DFT results

Task: estimate the DFT-HSE06 result for tetragonal In6TeSe2S12 (space group I4/m).
Answer: energy of mixing from In2TeS4 and In2SeS4 in the I4/m structure 3.243 meV/atom